Computed values

Formula  Space group  Method  Remark  Incompressibility [GPa]  lab value
Fe₄CoPdNi₂  P4/mmm  EAM (force field)  doubtful: it relaxed to a cell whose proportions differ from the given one's by over 8%  159  -
Sr₂HfSnO₆  C2/m  MACE-MPA-0 (machine-learned potential)  -  150  -
Lu₄Ti₃O₁₂  R-3  GGA-PBE  -  161  -
AgCu3Au2Sn2  Amm2  MACE-MPA-0 (machine-learned potential)  -  86  -
Cu  -  GGA-PBEsol  -  166  bulk modulus = 140 GPa (293 K, soft)
Ti3VSi8  Amm2  PET-OMat-S (machine-learned potential)  -  136  -
ordered AlP₀.₅As₀.₅  Pm  GFN1-xTB (tight binding)  -  69  -
YHf₂Zr  P-6m2  GGA-PBEsol  -  86  -